Simulation summary

rev-vdW-DF2//r2SCAN+rVV10 predicts that the reaction SiH3CH3(g) → SiH3* + CH3* (dissociative adsorption) at two neighbouring atoms of a step's edge (bare Si and bare Si) on H-covered Si(001)-(2×1) with unrebonded SB step edges, apart from the reacting sites (4.73 nm² simulation cell) (remark: r2SCAN+rVV10 missed its lab check on barriers; a spin crossing wasn't calculated; its electronic state is in doubt) has an activation barrier (from the adsorbed state) of 0.97 eV and an overall barrier (largest rise from any state to a later one) of 0.97 eV.
optB88-vdW//r2SCAN+rVV10 gives the reaction O-H* + CoCp(CO)2 → O-Co(CO)2* + CpH (CoCp(CO)2 = dicarbonyl(cyclopentadienyl)cobalt) on methyl-functionalized amorphous SiO₂ (model of SiOCH) with 2.8 Si-CH₃/nm² and 1.4 OH/nm² (1.45 nm² periodic slab model) (remark: r2SCAN+rVV10 missed its lab check on barriers; one patch of a glass that a learned potential made; the slab may have a lower form) an activation barrier (from the adsorbed state) of 1.74 eV and a transition-state energy (relative to the separated reactants) of 0.80 eV.